Relaxed structures from a DFT study of the etch step (*N)2SiF2 + HF(g) + MeOH(g) → (*N)SiF3 + *NH + CH3OH(g) (HF breaking the Si-N back bond, with MeOH as the proton's relay; once the site has reacted with 1 HF; the site also has a dative bond to *NH2) on β-Si3N4(0001) with 6.0 NH2 and 6.0 NH per nm²

They can include metastable forms, forms that only their symmetry keeps from distorting, and reference structures, such as a clean host or a free molecule. Many lattices were held, and may come from another functional. Learned potentials proposed many of the starting structures, and made any amorphous part.

A slab (1 C, 3 F, 49 H, 68 N, 1 O and 45 Si atoms), relaxed in r2SCAN+rVV10 with the first 60 atoms held:
167
Lattice="13.1581 0 0 -6.5791 11.3953 0 0 0 25" pbc="T T F"
H 10.907 0.976 6
H 6.859 1.361 6
H 1.971 1.461 6
H 4.328 4.775 6
H 0.28 5.159 6
H 8.55 5.26 6
H -2.251 8.573 6
H 6.859 8.958 6
H 1.971 9.058 6
H 4.546 1.866 6.36
H -0.657 2.727 6.36
H 9.269 3.005 6.359
H -2.033 5.664 6.36
H 5.922 6.525 6.36
H 2.689 6.803 6.359
H 4.546 9.463 6.36
H -0.657 10.323 6.36
H -3.89 10.602 6.359
N 8.772 0 7.197
Si 10.487 0.212 7.197
Si 7.731 1.379 7.197
Si 1.52 2.207 7.197
N -0.203 2.392 7.197
N 4.609 2.426 7.197
N 8.752 2.779 7.197
N 2.193 3.798 7.197
Si 3.908 4.011 7.197
Si 1.152 5.177 7.197
Si 8.099 6.006 7.197
N -1.97 6.225 7.197
N 6.376 6.191 7.197
N 2.173 6.577 7.197
N -4.386 7.597 7.197
Si -2.672 7.809 7.197
Si 7.731 8.975 7.197
Si 1.52 9.804 7.197
N -0.203 9.989 7.197
N 4.609 10.023 7.197
N -4.406 10.375 7.197
N 4.386 0 8.649
N 10.985 1.02 8.649
N 1.97 1.372 8.649
N 6.783 1.406 8.649
Si 5.059 1.591 8.649
Si -1.152 2.42 8.649
Si 9.251 3.586 8.649
N -2.193 3.799 8.649
N 4.406 4.818 8.649
N 0.203 5.205 8.649
N 8.549 5.171 8.649
Si -1.52 5.389 8.649
Si 5.427 6.218 8.649
Si 2.672 7.384 8.649
N 4.386 7.597 8.649
N -2.173 8.617 8.649
N 1.97 8.969 8.649
N 6.782 9.003 8.649
Si 5.059 9.188 8.649
Si -1.152 10.017 8.649
Si -3.908 11.183 8.649
Si 10.488 0.185 10.091
Si 7.742 1.381 10.097
Si 1.522 2.193 10.139
N -0.209 2.393 10.081
N 4.626 2.418 10.096
N 8.764 2.783 10.092
N 2.198 3.791 10.122
Si 3.916 4 10.099
Si 1.169 5.172 10.087
Si 8.09 6.012 10.104
N -1.948 6.221 10.091
N 6.364 6.189 10.089
N 2.169 6.589 10.096
N -4.38 7.602 10.119
Si -2.663 7.807 10.108
Si 7.742 8.992 10.103
Si 1.493 9.8 10.101
N -0.229 9.993 10.101
N 4.621 10.006 10.097
N -4.404 10.406 10.111
N 2.194 11.385 10.119
N 10.989 0.987 11.55
Si -1.2 2.401 11.472
Si 9.243 3.609 11.543
N 4.385 4.829 11.538
Si -1.508 5.382 11.537
Si 5.419 6.209 11.546
Si 2.67 7.406 11.548
N 6.793 8.981 11.547
N 1.918 1.405 11.628
N 6.815 1.4 11.553
Si 5.096 1.601 11.557
N -2.188 3.795 11.593
N 0.219 5.16 11.555
N 8.541 5.179 11.553
N 4.382 7.597 11.642
N -2.165 8.594 11.568
N 1.936 8.965 11.556
Si 5.084 9.176 11.558
Si -1.183 10.015 11.567
Si -3.936 11.228 11.59
N 4.378 0.022 11.665
N -0.209 2.348 12.941
N 4.698 2.538 12.928
N 8.794 2.709 12.919
N -1.987 6.235 12.924
N 6.413 6.187 12.927
N 2.176 6.537 12.945
N 4.56 10.03 12.944
N -4.469 10.309 12.929
Si 10.465 0.198 13.012
Si 7.744 1.369 13.017
Si 3.934 4.055 13.019
Si 1.206 5.152 12.956
Si 8.104 5.989 13.044
Si -2.677 7.803 13.04
Si 7.72 8.918 13.018
Si 1.524 9.801 13.017
N -0.17 10.026 12.951
N 8.784 7.569 13.149
N 2.213 3.795 13.172
N 2.188 11.385 13.154
Si 1.61 2.18 13.251
H -0.621 1.533 13.491
H -0.617 3.062 13.574
H 2.959 6.455 13.602
H 6.065 6.838 13.632
H 4.128 9.387 13.609
H -0.485 10.737 13.612
H 4.423 1.915 13.678
H 9.366 2.955 13.722
H -2.203 5.58 13.677
H -3.977 10.567 13.775
F 2.716 1.205 13.993
N 11.171 0.963 14.391
N 4.29 4.967 14.432
N 6.734 8.807 14.425
N 2.11 8.99 14.425
N 6.783 1.316 14.453
N 8.405 5.187 14.529
N 0.211 5.291 14.481
H -0.182 6.233 14.538
N -2.16 8.517 14.507
H -1.305 9.053 14.53
H 7.936 4.293 14.617
H -0.66 4.627 14.613
H 1.838 8.032 14.584
H 6.097 9.558 14.642
H 10.992 1.916 14.708
H 6.194 2.11 14.662
F -1.851 3.855 14.665
H 5.251 5.186 14.65
F 0.997 2.291 14.908
H 9.348 5.08 14.887
H 11.406 0.364 15.169
H 7.18 8.425 15.247
H -2.844 8.84 15.173
H 7.297 1.023 15.274
H 3.748 4.724 15.256
H 0.849 5.112 15.28
H 2.068 9.535 15.276
H 1.747 3.39 15.889
O 2.011 4.191 16.395
C 1.582 4.014 17.742
H 0.493 3.908 17.804
H 2.05 3.133 18.194
H 1.885 4.898 18.304

A slab (2 F, 44 H, 68 N and 45 Si atoms), relaxed in r2SCAN+rVV10 with the first 60 atoms held:
159
Lattice="13.1581 0 0 -6.5791 11.3953 0 0 0 25" pbc="T T F"
H 10.907 0.976 6
H 6.859 1.361 6
H 1.971 1.461 6
H 4.328 4.775 6
H 0.28 5.159 6
H 8.55 5.26 6
H -2.251 8.573 6
H 6.859 8.958 6
H 1.971 9.058 6
H 4.546 1.866 6.36
H -0.657 2.727 6.36
H 9.269 3.005 6.359
H -2.033 5.664 6.36
H 5.922 6.525 6.36
H 2.689 6.803 6.359
H 4.546 9.463 6.36
H -0.657 10.323 6.36
H -3.89 10.602 6.359
N 8.772 0 7.197
Si 10.487 0.212 7.197
Si 7.731 1.379 7.197
Si 1.52 2.207 7.197
N -0.203 2.392 7.197
N 4.609 2.426 7.197
N 8.752 2.779 7.197
N 2.193 3.798 7.197
Si 3.908 4.011 7.197
Si 1.152 5.177 7.197
Si 8.099 6.006 7.197
N -1.97 6.225 7.197
N 6.376 6.191 7.197
N 2.173 6.577 7.197
N -4.386 7.597 7.197
Si -2.672 7.809 7.197
Si 7.731 8.975 7.197
Si 1.52 9.804 7.197
N -0.203 9.989 7.197
N 4.609 10.023 7.197
N -4.406 10.375 7.197
N 4.386 0 8.649
N 10.985 1.02 8.649
N 1.97 1.372 8.649
N 6.783 1.406 8.649
Si 5.059 1.591 8.649
Si -1.152 2.42 8.649
Si 9.251 3.586 8.649
N -2.193 3.799 8.649
N 4.406 4.818 8.649
N 0.203 5.205 8.649
N 8.549 5.171 8.649
Si -1.52 5.389 8.649
Si 5.427 6.218 8.649
Si 2.672 7.384 8.649
N 4.386 7.597 8.649
N -2.173 8.617 8.649
N 1.97 8.969 8.649
N 6.782 9.003 8.649
Si 5.059 9.188 8.649
Si -1.152 10.017 8.649
Si -3.908 11.183 8.649
Si 10.493 0.19 10.093
Si 7.745 1.373 10.092
Si 1.515 2.192 10.144
N -0.215 2.399 10.082
N 4.627 2.421 10.092
N 8.765 2.781 10.094
N 2.196 3.787 10.121
Si 3.91 4.001 10.097
Si 1.166 5.173 10.096
Si 8.086 6.015 10.097
N -1.949 6.222 10.093
N 6.361 6.192 10.092
N 2.173 6.587 10.093
N -4.384 7.6 10.119
Si -2.665 7.806 10.104
Si 7.741 8.992 10.101
Si 1.498 9.798 10.101
N -0.225 9.99 10.099
N 4.623 10.008 10.098
N -4.4 10.399 10.111
N 2.201 11.383 10.118
N 6.814 1.375 11.539
Si 5.102 1.604 11.549
Si -1.202 2.426 11.48
Si 9.239 3.611 11.542
N 4.381 4.833 11.535
N 8.535 5.182 11.549
Si -1.489 5.398 11.547
Si 5.411 6.21 11.549
N 6.787 8.977 11.546
N 10.991 1.002 11.553
N 1.908 1.387 11.628
N -2.2 3.816 11.62
N 0.227 5.164 11.555
Si 2.659 7.39 11.557
N -2.18 8.61 11.557
N 1.944 8.964 11.555
Si 5.077 9.176 11.556
Si -1.182 10.02 11.56
Si -3.928 11.225 11.586
N 4.381 0.026 11.656
N 4.377 7.598 11.655
N -0.208 2.433 12.928
N 4.75 2.558 12.919
N 8.753 2.723 12.918
N 6.412 6.185 12.937
N -1.989 6.267 12.924
N 2.158 6.515 12.943
N -0.17 10.014 12.943
N 4.573 10.044 12.947
N -4.466 10.314 12.934
Si 10.457 0.204 13.005
Si 7.727 1.363 13.01
Si 3.924 4.043 13.007
Si 1.177 5.123 13.014
Si 8.108 6.007 13.01
Si -2.684 7.827 13.034
Si 7.71 8.934 13.014
Si 1.522 9.798 13.012
N 8.771 7.585 13.15
N 2.183 11.388 13.143
N 2.225 3.759 13.176
Si 1.627 2.138 13.268
H -0.398 3.309 13.452
H -0.706 1.767 13.571
H 2.918 6.475 13.626
H 6.075 6.861 13.625
H 4.119 9.406 13.605
H -0.511 10.681 13.634
H 4.459 1.93 13.66
H -2.286 5.636 13.664
H 9.093 3.155 13.769
H -4.109 10.693 13.8
F 2.837 1.2 13.947
N 11.11 0.983 14.41
N 0.143 4.987 14.388
N 4.294 4.958 14.428
N 8.619 5.164 14.449
N 6.726 8.827 14.429
N 2.108 8.984 14.417
N 6.789 1.312 14.458
N -2.182 8.499 14.533
H 5.26 5.176 14.627
H -0.458 5.757 14.645
H 1.795 8.036 14.576
H -1.225 8.83 14.555
H 6.041 9.549 14.591
H 6.186 2.088 14.686
F 0.997 2.046 14.845
H 7.967 4.479 14.812
H 10.605 1.718 14.884
H -2.782 9.192 14.957
H 11.624 0.42 15.073
H 0.539 4.516 15.191
H 8.887 5.795 15.195
H 7.273 0.956 15.271
H 3.796 4.655 15.255
H 7.22 8.578 15.275
H 2.081 9.53 15.268

A slab (1 C, 3 F, 49 H, 68 N, 1 O and 45 Si atoms), relaxed in r2SCAN+rVV10 with the first 60 atoms held:
167
Lattice="13.1581 0 0 -6.5791 11.3953 0 0 0 25" pbc="T T F"
H 10.907 0.976 6
H 6.859 1.361 6
H 1.971 1.461 6
H 4.328 4.775 6
H 0.28 5.159 6
H 8.55 5.26 6
H -2.251 8.573 6
H 6.859 8.958 6
H 1.971 9.058 6
H 4.546 1.866 6.36
H -0.657 2.727 6.36
H 9.269 3.005 6.359
H -2.033 5.664 6.36
H 5.922 6.525 6.36
H 2.689 6.803 6.359
H 4.546 9.463 6.36
H -0.657 10.323 6.36
H -3.89 10.602 6.359
N 8.772 0 7.197
Si 10.487 0.212 7.197
Si 7.731 1.379 7.197
Si 1.52 2.207 7.197
N -0.203 2.392 7.197
N 4.609 2.426 7.197
N 8.752 2.779 7.197
N 2.193 3.798 7.197
Si 3.908 4.011 7.197
Si 1.152 5.177 7.197
Si 8.099 6.006 7.197
N -1.97 6.225 7.197
N 6.376 6.191 7.197
N 2.173 6.577 7.197
N -4.386 7.597 7.197
Si -2.672 7.809 7.197
Si 7.731 8.975 7.197
Si 1.52 9.804 7.197
N -0.203 9.989 7.197
N 4.609 10.023 7.197
N -4.406 10.375 7.197
N 4.386 0 8.649
N 10.985 1.02 8.649
N 1.97 1.372 8.649
N 6.783 1.406 8.649
Si 5.059 1.591 8.649
Si -1.152 2.42 8.649
Si 9.251 3.586 8.649
N -2.193 3.799 8.649
N 4.406 4.818 8.649
N 0.203 5.205 8.649
N 8.549 5.171 8.649
Si -1.52 5.389 8.649
Si 5.427 6.218 8.649
Si 2.672 7.384 8.649
N 4.386 7.597 8.649
N -2.173 8.617 8.649
N 1.97 8.969 8.649
N 6.782 9.003 8.649
Si 5.059 9.188 8.649
Si -1.152 10.017 8.649
Si -3.908 11.183 8.649
Si 10.49 0.19 10.092
Si 7.744 1.374 10.094
Si 1.512 2.193 10.139
N -0.219 2.396 10.091
N 4.625 2.421 10.096
N 8.766 2.782 10.096
N 2.194 3.787 10.12
Si 3.905 3.998 10.082
Si 1.162 5.176 10.096
Si 8.091 6.014 10.097
N -1.95 6.216 10.096
N 6.366 6.187 10.088
N 2.17 6.585 10.093
N -4.381 7.598 10.112
Si -2.664 7.803 10.106
Si 7.741 8.989 10.105
Si 1.497 9.798 10.107
N -0.227 9.993 10.101
N 4.626 10.013 10.096
N -4.406 10.403 10.108
N 2.199 11.385 10.111
N 6.812 1.382 11.544
Si 5.102 1.596 11.55
Si -1.204 2.409 11.494
Si 9.231 3.608 11.55
N 4.383 4.836 11.518
Si 5.411 6.225 11.531
Si 2.66 7.402 11.549
N 6.794 8.972 11.55
Si 5.085 9.17 11.547
N 10.989 0.988 11.562
N 1.913 1.396 11.623
N 10.958 3.804 11.641
N 0.228 5.159 11.558
N 8.523 5.176 11.553
Si -1.492 5.393 11.554
N 4.377 7.599 11.605
N -2.186 8.608 11.558
N 1.94 8.97 11.559
Si -1.185 10.014 11.564
Si -3.935 11.222 11.584
N 4.376 0.026 11.662
N 4.734 2.553 12.929
N 8.73 2.722 12.926
Si 3.895 4.026 12.937
N 6.389 6.185 12.936
N -1.996 6.267 12.924
N 2.185 6.506 12.926
N -0.187 9.998 12.95
N 4.564 10.019 12.938
N -4.471 10.323 12.932
Si 10.45 0.17 13.005
Si 7.724 1.342 13.018
N -0.209 2.4 12.962
Si 1.176 5.15 13.017
Si 8.089 6.006 13.015
Si -2.7 7.828 13.032
Si 7.71 8.942 13.041
Si 1.504 9.781 13.044
N 8.756 7.573 13.127
N 2.183 11.372 13.117
Si 1.617 2.148 13.248
N 2.22 3.772 13.169
H -0.395 3.279 13.484
H -0.712 1.725 13.608
H -0.53 10.661 13.643
H 4.432 1.925 13.666
H -2.33 5.641 13.654
H 5.929 6.718 13.677
H 2.747 6.782 13.733
H 4.428 9.367 13.708
H 9.173 3.068 13.767
H -3.946 10.549 13.766
F 2.782 1.205 13.965
N 11.12 0.953 14.414
N 0.145 5.011 14.39
N 6.806 1.258 14.468
N 4.442 4.824 14.478
N 8.611 5.18 14.454
N -2.268 8.56 14.511
N 1.814 8.996 14.535
N 6.878 9.048 14.538
H 5.45 4.693 14.551
H -0.488 5.766 14.614
H 4.312 5.922 14.62
H 1.215 8.191 14.681
H -1.376 9.002 14.661
H 6.457 9.956 14.68
H 6.169 1.973 14.777
H 8.064 4.389 14.769
F 4.344 7.311 14.758
H 6.202 8.347 14.831
H 2.752 8.712 14.805
H 10.589 1.689 14.862
F 1.033 2.192 14.904
H 11.45 0.319 15.132
H 7.215 0.737 15.231
H 0.553 4.581 15.209
H 8.758 5.82 15.227
H -2.985 8.863 15.151
H 3.978 4.306 15.252
H 2.45 2.643 15.83
O 3.156 3.097 16.332
H 1.756 4.198 17.435
C 2.604 3.515 17.573
H 3.384 4.043 18.123
H 2.272 2.658 18.168

A slab (2 F, 44 H, 68 N and 45 Si atoms), relaxed in r2SCAN+rVV10 with the first 60 atoms held:
159
Lattice="13.1581 0 0 -6.5791 11.3953 0 0 0 25" pbc="T T F"
H 10.907 0.976 6
H 6.859 1.361 6
H 1.971 1.461 6
H 4.328 4.775 6
H 0.28 5.159 6
H 8.55 5.26 6
H -2.251 8.573 6
H 6.859 8.958 6
H 1.971 9.058 6
H 4.546 1.866 6.36
H -0.657 2.727 6.36
H 9.269 3.005 6.359
H -2.033 5.664 6.36
H 5.922 6.525 6.36
H 2.689 6.803 6.359
H 4.546 9.463 6.36
H -0.657 10.323 6.36
H -3.89 10.602 6.359
N 8.772 0 7.197
Si 10.487 0.212 7.197
Si 7.731 1.379 7.197
Si 1.52 2.207 7.197
N -0.203 2.392 7.197
N 4.609 2.426 7.197
N 8.752 2.779 7.197
N 2.193 3.798 7.197
Si 3.908 4.011 7.197
Si 1.152 5.177 7.197
Si 8.099 6.006 7.197
N -1.97 6.225 7.197
N 6.376 6.191 7.197
N 2.173 6.577 7.197
N -4.386 7.597 7.197
Si -2.672 7.809 7.197
Si 7.731 8.975 7.197
Si 1.52 9.804 7.197
N -0.203 9.989 7.197
N 4.609 10.023 7.197
N -4.406 10.375 7.197
N 4.386 0 8.649
N 10.985 1.02 8.649
N 1.97 1.372 8.649
N 6.783 1.406 8.649
Si 5.059 1.591 8.649
Si -1.152 2.42 8.649
Si 9.251 3.586 8.649
N -2.193 3.799 8.649
N 4.406 4.818 8.649
N 0.203 5.205 8.649
N 8.549 5.171 8.649
Si -1.52 5.389 8.649
Si 5.427 6.218 8.649
Si 2.672 7.384 8.649
N 4.386 7.597 8.649
N -2.173 8.617 8.649
N 1.97 8.969 8.649
N 6.782 9.003 8.649
Si 5.059 9.188 8.649
Si -1.152 10.017 8.649
Si -3.908 11.183 8.649
Si 10.493 0.19 10.094
Si 7.745 1.373 10.092
Si 1.515 2.192 10.144
N -0.216 2.399 10.083
N 4.627 2.421 10.093
N 8.765 2.781 10.094
N 2.196 3.787 10.123
Si 3.91 4.002 10.098
Si 1.165 5.173 10.096
Si 8.085 6.015 10.096
N -1.948 6.222 10.093
N 6.361 6.192 10.092
N 2.172 6.587 10.093
N -4.383 7.6 10.118
Si -2.664 7.806 10.105
Si 7.741 8.991 10.1
Si 1.498 9.797 10.102
N -0.225 9.99 10.099
N 4.622 10.008 10.097
N -4.399 10.399 10.111
N 2.201 11.383 10.118
N 6.815 1.376 11.54
Si 5.102 1.605 11.549
Si -1.204 2.426 11.479
Si 9.237 3.612 11.541
N 4.38 4.833 11.535
N 8.533 5.182 11.548
Si -1.489 5.398 11.547
Si 5.411 6.209 11.549
N 6.788 8.977 11.545
N 10.993 0.999 11.555
N 1.908 1.386 11.627
N -2.202 3.816 11.62
N 0.227 5.164 11.555
Si 2.659 7.39 11.557
N -2.181 8.611 11.559
N 1.944 8.964 11.555
Si 5.078 9.173 11.553
Si -1.181 10.02 11.561
Si -3.927 11.224 11.586
N 4.382 0.027 11.656
N 4.377 7.597 11.652
N -0.209 2.438 12.927
N 4.754 2.56 12.92
N 8.749 2.725 12.917
N 6.413 6.188 12.936
N -1.993 6.266 12.923
N 2.161 6.512 12.942
N -0.168 10.014 12.943
N 4.575 10.04 12.945
N -4.468 10.316 12.935
Si 10.461 0.198 13.008
Si 7.727 1.362 13.011
Si 3.924 4.043 13.008
Si 1.178 5.121 13.014
Si 8.109 6.007 13.01
Si -2.684 7.827 13.035
Si 7.709 8.936 13.014
Si 1.524 9.798 13.013
N 2.186 11.389 13.149
N 2.225 3.756 13.181
N 8.77 7.587 13.15
Si 1.628 2.133 13.267
H -0.392 3.317 13.447
H -0.711 1.78 13.57
H 2.92 6.472 13.625
H 6.074 6.861 13.626
H 4.125 9.401 13.605
H -0.512 10.679 13.635
H 4.467 1.932 13.663
H -2.307 5.635 13.656
H 9.144 3.115 13.764
H -4.107 10.694 13.8
F 2.846 1.203 13.944
N 11.11 0.968 14.418
N 0.139 4.986 14.386
N 4.298 4.959 14.427
N 8.63 5.17 14.446
N 6.724 8.83 14.428
N 2.104 8.98 14.418
N 6.791 1.311 14.462
N -2.181 8.497 14.535
H 5.264 5.174 14.625
H -0.474 5.751 14.628
H 1.791 8.03 14.571
H -1.222 8.82 14.563
H 6.032 9.546 14.587
H 6.191 2.088 14.692
F 0.99 2.015 14.838
H 8.009 4.448 14.791
H 10.592 1.66 14.937
H 11.703 0.43 15.034
H -2.779 9.187 14.967
H 0.542 4.534 15.196
H 8.858 5.806 15.201
H 7.28 0.957 15.273
H 3.8 4.658 15.255
H 7.217 8.587 15.278
H 2.071 9.522 15.271

A slab (1 C, 3 F, 49 H, 68 N, 1 O and 45 Si atoms), relaxed in r2SCAN+rVV10 with the first 60 atoms held:
167
Lattice="13.1581 0 0 -6.5791 11.3953 0 0 0 25" pbc="T T F"
H 10.907 0.976 6
H 6.859 1.361 6
H 1.971 1.461 6
H 4.328 4.775 6
H 0.28 5.159 6
H 8.55 5.26 6
H -2.251 8.573 6
H 6.859 8.958 6
H 1.971 9.058 6
H 4.546 1.866 6.36
H -0.657 2.727 6.36
H 9.269 3.005 6.359
H -2.033 5.664 6.36
H 5.922 6.525 6.36
H 2.689 6.803 6.359
H 4.546 9.463 6.36
H -0.657 10.323 6.36
H -3.89 10.602 6.359
N 8.772 0 7.197
Si 10.487 0.212 7.197
Si 7.731 1.379 7.197
Si 1.52 2.207 7.197
N -0.203 2.392 7.197
N 4.609 2.426 7.197
N 8.752 2.779 7.197
N 2.193 3.798 7.197
Si 3.908 4.011 7.197
Si 1.152 5.177 7.197
Si 8.099 6.006 7.197
N -1.97 6.225 7.197
N 6.376 6.191 7.197
N 2.173 6.577 7.197
N -4.386 7.597 7.197
Si -2.672 7.809 7.197
Si 7.731 8.975 7.197
Si 1.52 9.804 7.197
N -0.203 9.989 7.197
N 4.609 10.023 7.197
N -4.406 10.375 7.197
N 4.386 0 8.649
N 10.985 1.02 8.649
N 1.97 1.372 8.649
N 6.783 1.406 8.649
Si 5.059 1.591 8.649
Si -1.152 2.42 8.649
Si 9.251 3.586 8.649
N -2.193 3.799 8.649
N 4.406 4.818 8.649
N 0.203 5.205 8.649
N 8.549 5.171 8.649
Si -1.52 5.389 8.649
Si 5.427 6.218 8.649
Si 2.672 7.384 8.649
N 4.386 7.597 8.649
N -2.173 8.617 8.649
N 1.97 8.969 8.649
N 6.782 9.003 8.649
Si 5.059 9.188 8.649
Si -1.152 10.017 8.649
Si -3.908 11.183 8.649
Si 10.492 0.191 10.094
Si 7.742 1.374 10.095
Si 1.516 2.192 10.14
N -0.216 2.397 10.087
N 4.625 2.418 10.095
N 8.767 2.779 10.094
N 2.194 3.788 10.116
Si 3.908 3.998 10.095
Si 1.164 5.174 10.094
Si 8.091 6.015 10.096
N -1.952 6.217 10.095
N 6.364 6.195 10.095
N 2.172 6.588 10.093
N -4.382 7.602 10.107
Si -2.663 7.803 10.103
Si 7.743 8.992 10.096
Si 1.497 9.8 10.101
N -0.224 9.996 10.099
N 4.62 10.008 10.095
N -4.407 10.405 10.108
N 2.199 11.385 10.12
N 6.81 1.38 11.545
Si -1.197 2.413 11.489
Si 9.24 3.606 11.543
N 4.381 4.828 11.535
N 8.545 5.177 11.541
Si 5.407 6.21 11.542
N 6.783 8.979 11.54
N 10.992 0.994 11.559
N 1.911 1.393 11.624
Si 5.094 1.593 11.552
N -2.195 3.805 11.637
N 0.224 5.171 11.552
Si -1.493 5.396 11.554
Si 2.655 7.395 11.554
N -2.17 8.606 11.552
N 1.942 8.968 11.554
Si 5.073 9.175 11.552
Si -1.179 10.017 11.562
Si -3.94 11.222 11.592
N 4.373 0.017 11.664
N 4.373 7.595 11.653
N 4.716 2.533 12.927
N 8.742 2.725 12.92
N 6.421 6.176 12.918
N -1.987 6.263 12.936
N 2.154 6.523 12.942
N -0.173 9.992 12.947
N 4.568 10.032 12.943
N -4.465 10.305 12.94
Si 10.461 0.192 13.014
Si 7.722 1.356 13.017
N -0.205 2.402 12.954
Si 3.92 4.033 12.998
Si 1.168 5.136 13.01
Si 8.118 5.992 13.01
Si -2.681 7.83 13.019
Si 7.729 8.917 12.988
Si 1.519 9.795 13.017
N 2.221 3.778 13.147
N 8.779 7.566 13.082
N 2.184 11.385 13.149
Si 1.622 2.164 13.252
H -0.393 3.285 13.472
H -0.729 1.74 13.599
H -2.362 5.636 13.646
H 2.891 6.528 13.645
H 4.118 9.405 13.613
H 4.418 1.905 13.666
H -3.812 10.389 13.714
H -0.544 10.61 13.667
H 9.189 3.067 13.761
H 5.92 6.405 13.766
F 2.734 1.186 13.981
N 11.127 0.961 14.418
N 4.327 4.912 14.448
N 0.139 4.986 14.38
N 2.108 8.983 14.426
N 6.786 1.303 14.463
N 8.625 5.205 14.465
H 5.973 8.433 14.528
N -2.321 8.69 14.46
N 6.864 8.915 14.524
H -0.51 5.721 14.614
H 1.748 8.058 14.617
H 6.17 2.067 14.697
H -1.359 8.848 14.72
H 8.084 4.401 14.76
H 5.283 4.83 14.772
H 10.608 1.674 14.912
F 1.022 2.265 14.913
H 6.689 9.866 14.87
H 11.609 0.364 15.085
H 0.513 4.5 15.184
H 3.701 4.684 15.211
H 8.671 5.881 15.228
H 7.256 0.932 15.277
H -2.9 8.423 15.252
H 2.115 9.552 15.263
H 7.736 8.219 15.491
H 0.567 0.846 15.673
O 0.257 0.008 16.071
F 8.355 7.714 16.146
H -4.356 10.735 16.311
C -5.267 10.914 16.896
H -5.587 9.966 17.328
H 1.541 0.223 17.703

A slab (2 F, 44 H, 68 N and 45 Si atoms), relaxed in r2SCAN+rVV10 with the first 60 atoms held:
159
Lattice="13.1581 0 0 -6.5791 11.3953 0 0 0 25" pbc="T T F"
H 10.907 0.976 6
H 6.859 1.361 6
H 1.971 1.461 6
H 4.328 4.775 6
H 0.28 5.159 6
H 8.55 5.26 6
H -2.251 8.573 6
H 6.859 8.958 6
H 1.971 9.058 6
H 4.546 1.866 6.36
H -0.657 2.727 6.36
H 9.269 3.005 6.359
H -2.033 5.664 6.36
H 5.922 6.525 6.36
H 2.689 6.803 6.359
H 4.546 9.463 6.36
H -0.657 10.323 6.36
H -3.89 10.602 6.359
N 8.772 0 7.197
Si 10.487 0.212 7.197
Si 7.731 1.379 7.197
Si 1.52 2.207 7.197
N -0.203 2.392 7.197
N 4.609 2.426 7.197
N 8.752 2.779 7.197
N 2.193 3.798 7.197
Si 3.908 4.011 7.197
Si 1.152 5.177 7.197
Si 8.099 6.006 7.197
N -1.97 6.225 7.197
N 6.376 6.191 7.197
N 2.173 6.577 7.197
N -4.386 7.597 7.197
Si -2.672 7.809 7.197
Si 7.731 8.975 7.197
Si 1.52 9.804 7.197
N -0.203 9.989 7.197
N 4.609 10.023 7.197
N -4.406 10.375 7.197
N 4.386 0 8.649
N 10.985 1.02 8.649
N 1.97 1.372 8.649
N 6.783 1.406 8.649
Si 5.059 1.591 8.649
Si -1.152 2.42 8.649
Si 9.251 3.586 8.649
N -2.193 3.799 8.649
N 4.406 4.818 8.649
N 0.203 5.205 8.649
N 8.549 5.171 8.649
Si -1.52 5.389 8.649
Si 5.427 6.218 8.649
Si 2.672 7.384 8.649
N 4.386 7.597 8.649
N -2.173 8.617 8.649
N 1.97 8.969 8.649
N 6.782 9.003 8.649
Si 5.059 9.188 8.649
Si -1.152 10.017 8.649
Si -3.908 11.183 8.649
Si 10.493 0.19 10.093
Si 7.745 1.373 10.092
Si 1.516 2.192 10.144
N -0.215 2.399 10.083
N 4.627 2.422 10.092
N 8.765 2.781 10.094
N 2.196 3.787 10.122
Si 3.91 4.002 10.097
Si 1.166 5.173 10.095
Si 8.085 6.015 10.096
N -1.948 6.223 10.093
N 6.361 6.192 10.092
N 2.172 6.588 10.093
N -4.384 7.6 10.119
Si -2.665 7.806 10.105
Si 7.741 8.991 10.101
Si 1.498 9.797 10.101
N -0.225 9.989 10.099
N 4.623 10.008 10.098
N -4.4 10.399 10.111
N 2.201 11.383 10.119
N 6.814 1.375 11.539
Si 5.101 1.604 11.548
Si -1.202 2.424 11.48
Si 9.239 3.611 11.542
N 4.381 4.834 11.535
N 8.534 5.181 11.549
Si -1.489 5.398 11.547
Si 5.411 6.211 11.549
N 6.787 8.976 11.546
N 10.99 1.001 11.553
N 1.909 1.388 11.627
N -2.2 3.815 11.621
N 0.227 5.165 11.555
Si 2.659 7.39 11.557
N -2.182 8.611 11.558
N 1.943 8.964 11.555
Si 5.077 9.175 11.556
Si -1.182 10.02 11.56
Si -3.928 11.225 11.585
N 4.382 0.027 11.655
N 4.377 7.598 11.654
N -0.208 2.43 12.928
N 4.75 2.558 12.919
N 8.752 2.723 12.918
N 6.412 6.187 12.937
N -1.992 6.266 12.924
N 2.159 6.514 12.943
N -0.17 10.015 12.943
N 4.575 10.044 12.948
N -4.466 10.315 12.934
Si 10.457 0.202 13.005
Si 7.726 1.363 13.01
Si 3.924 4.043 13.006
Si 1.177 5.122 13.013
Si 8.108 6.007 13.009
Si -2.685 7.827 13.034
Si 7.71 8.936 13.014
Si 1.522 9.798 13.012
N 8.77 7.586 13.148
N 2.183 11.388 13.144
N 2.225 3.759 13.176
Si 1.627 2.138 13.267
H -0.395 3.307 13.452
H -0.707 1.765 13.572
H 2.92 6.471 13.625
H 6.074 6.859 13.628
H 4.125 9.406 13.607
H -0.512 10.682 13.634
H 4.462 1.93 13.662
H -2.294 5.635 13.661
H 9.101 3.148 13.769
H -4.123 10.705 13.801
F 2.837 1.2 13.947
N 11.108 0.984 14.41
N 0.14 4.982 14.386
N 4.295 4.957 14.427
N 8.623 5.167 14.449
N 6.728 8.83 14.431
N 2.104 8.982 14.418
N 6.788 1.313 14.458
N -2.182 8.497 14.535
H 5.261 5.174 14.626
H -0.466 5.748 14.64
H 1.795 8.031 14.569
H -1.221 8.816 14.557
H 6.05 9.559 14.597
H 6.187 2.092 14.685
F 0.998 2.048 14.845
H 7.976 4.476 14.81
H 10.6 1.717 14.884
H -2.774 9.204 14.95
H 11.614 0.418 15.075
H 0.538 4.512 15.188
H 8.878 5.805 15.194
H 7.268 0.955 15.273
H 3.797 4.654 15.254
H 7.231 8.588 15.274
H 2.058 9.524 15.271
